[PBEsol] trigonal Al3AuGe2Y3 (space group #157): density of states N(E) averaged over approximately EF ± 0.4 eV = 0.450 states/eV per atom
[LDA] tetragonal Cu3Ti5 (space group #123): density of states N(E) averaged over approximately EF ± 0.4 eV = 0.970 states/eV per atom
[SG4] Hf2Ti6C5 (space group Cm), neutral Hf vacancy (3-fold site), 26-atom cell: density of states N(E) averaged over approximately EF ± 0.4 eV = 0.613 states/eV per atom
[HSE06] tetragonal Al2NpPd5 (space group #139) (remark: not the ground state): density of states N(E) averaged over approximately EF ± 0.4 eV = 0.371 states/eV per atom, near-EF spin polarization = 48.91 %, largest atomic spin magnetic moment = 3.201 μB
[SCAN+rVV10] orthorhombic AgAu3 (space group #65) (remark: doubtful): density of states N(E) averaged over approximately EF ± 0.4 eV = 0.263 states/eV per atom
[r²SCAN+SOC] delta′-NNb, substitutional Ag impurity at the Nb site, 1 of 18 replaced: density of states N(E) averaged over approximately EF ± 0.4 eV = 0.242 states/eV per atom
[r2SCAN] tetragonal FeMnNi14 (space group #123), neutral Ni monovacancy (site 1 of 5), 32 atoms per supercell: density of states N(E) averaged over approximately EF ± 0.4 eV = 0.891 states/eV per atom, near-EF spin polarization = -66.17 %, total spin magnetic moment of the cell = 31.68 μB, largest atomic spin magnetic moment = 3.509 μB
[vdW-DF-C09] tetragonal AlBa2Ge4Mg3 (space group #115): density of states N(E) averaged over approximately EF ± 0.4 eV = 0.208 states/eV per atom
[r²SCAN+D3(BJ)+SOC] tetragonal Ru4TaTi3 (space group #123), neutral Ta monovacancy, 32 atoms per supercell: density of states N(E) averaged over approximately EF ± 0.4 eV = 0.258 states/eV per atom
[LDA] trigonal Ge9Pd25 (space group #147), substitutional Si impurity at the Ge site (8-fold site), 1 of 9 replaced: density of states N(E) averaged over approximately EF ± 0.4 eV = 0.437 states/eV per atom
[LDA] La4GeBiTe2 (space group P2/m), In substituting for Bi, 1 in 4: density of states N(E) averaged over approximately EF ± 0.4 eV = 0.360 states/eV per atom
[WC] La2RuPd (space group Fm-3m), neutral Ru vacancy, 32-atom cell: density of states N(E) averaged over approximately EF ± 0.4 eV = 0.608 states/eV per atom
[HSE12s] rhombohedral GaMn (space group #166), substitutional Hg impurity at the Ga site (site 2 of 3), 1 of 13 replaced: density of states N(E) averaged over approximately EF ± 0.4 eV = 0.398 states/eV per atom, near-EF spin polarization = -27.00 %, total spin magnetic moment of the cell = 49.79 μB, largest atomic spin magnetic moment = 4.088 μB
[PBEsol] tetragonal CuP2Si (space group #122): density of states N(E) averaged over approximately EF ± 0.4 eV = 0.473 states/eV per atom, elastic stiffness constant C11 = 105.0 GPa, elastic stiffness constant C12 = 114.8 GPa, elastic stiffness constant C13 = 88.42 GPa, elastic stiffness constant C33 = 138.7 GPa, elastic stiffness constant C44 = 24.30 GPa
[N12-SX] Ta3Ru (space group Pm-3n), Pd substituting for Ru, 1 in 8: density of states N(E) averaged over approximately EF ± 0.4 eV = 0.412 states/eV per atom
[PBEsol] PdCuIn4 (space group P4/mmm) (remark: doubtful): density of states N(E) averaged over approximately EF ± 0.4 eV = 0.357 states/eV per atom, G_Hill = 32.74 GPa, modulus of elasticity (Hill average) = 86.41 GPa, VRH Poisson's ratio = 0.320, polycrystalline P-wave velocity = 3.854 km/s, isotropic aggregate VS = 1.983 km/s
[HSE06] TaW2B6 (space group R-3m): density of states N(E) averaged over approximately EF ± 0.4 eV = 0.251 states/eV per atom
[HSE06] cubic CMg2Sc6 (space group #225), neutral interstitial N, 36 atoms per supercell (remark: doubtful: the average over energy may be far from the value at the Fermi level itself, and can even change the other way): density of states N(E) averaged over approximately EF ± 0.4 eV = 0.628 states/eV per atom
[PBEsol] NbMoAlC (space group P63mc), V substituting for Mo, 1 in 8: density of states N(E) averaged over approximately EF ± 0.4 eV = 0.447 states/eV per atom
[SOGGA11] tetragonal Rh2SnTi (space group #139), neutral antisite Sn on the Ti sublattice, 32 atoms per supercell (remark: doubtful: the average over energy may be far from the value at the Fermi level itself, and can even change the other way): density of states N(E) averaged over approximately EF ± 0.4 eV = 0.595 states/eV per atom
[HSEsol] tetragonal AlTa2 (space group #141), neutral Ta monovacancy (next to 4 Al and 8 Ta), 24 atoms per supercell: density of states N(E) averaged over approximately EF ± 0.4 eV = 0.440 states/eV per atom
[r²SCAN+rVV10] La2Ni4AgP3 (space group P-4m2), neutral Ag-on-Ni antisite (site 1 of 3), 30-atom cell: density of states N(E) averaged over approximately EF ± 0.4 eV = 0.474 states/eV per atom
[PBEsol] tetragonal CdHg2Ti (space group #123), neutral Hg monovacancy, 32 atoms per supercell: density of states N(E) averaged over approximately EF ± 0.4 eV = 0.878 states/eV per atom, near-EF spin polarization = -0.47 %, total spin magnetic moment of the cell = 5.687 μB, largest atomic spin magnetic moment = 0.593 μB
[HSE12] tetragonal AlCaSi (space group #109), substitutional Ge impurity at the Si site, 1 of 10 replaced: density of states N(E) averaged over approximately EF ± 0.4 eV = 0.258 states/eV per atom
[r²SCAN+SOC] cubic Ga2NTi3 (space group #213), neutral N monovacancy, 24 atoms per supercell: density of states N(E) averaged over approximately EF ± 0.4 eV = 0.769 states/eV per atom
[r2SCAN] Pt3Ge2 (space group Cmcm), Ta substituting for Ge (7-fold site), 1 in 12: density of states N(E) averaged over approximately EF ± 0.4 eV = 0.357 states/eV per atom
[optB88-vdW] monoclinic Mo3Se8Ta (space group #6), substitutional As impurity at the Se site (site 7 of 8), 6.25% As doping (remark: doubtful: the average over energy may be far from the value at the Fermi level itself, and can even change the other way): density of states N(E) averaged over approximately EF ± 0.4 eV = 0.406 states/eV per atom
[HSEsol] HfZrCN (space group I-4m2), neutral N vacancy, 32-atom cell: density of states N(E) averaged over approximately EF ± 0.4 eV = 0.208 states/eV per atom
[PBEsol] tetragonal P2Pd4Y (space group #136), neutral interstitial Y, 28 atoms per supercell: density of states N(E) averaged over approximately EF ± 0.4 eV = 0.446 states/eV per atom
[rVV10] trigonal NbS3Se3Sn2 (space group #156), substitutional Cl impurity at the Se site (site 1 of 3), 1 of 12 replaced (remark: doubtful: the average over energy may be far from the value at the Fermi level itself, and can even change the other way): density of states N(E) averaged over approximately EF ± 0.4 eV = 0.260 states/eV per atom
[BEEF-vdW] tetragonal Fe5Pt2Rh (space group #139), substitutional Ag impurity at the Rh site, 1 of 4 replaced: density of states N(E) averaged over approximately EF ± 0.4 eV = 1.011 states/eV per atom, near-EF spin polarization = -36.25 %, total spin magnetic moment of the cell = 59.07 μB, largest atomic spin magnetic moment = 2.772 μB
[GAM] cubic K2O6RuTi (space group #225), neutral interstitial B, 40 atoms per supercell: density of states N(E) averaged over approximately EF ± 0.4 eV = 0.452 states/eV per atom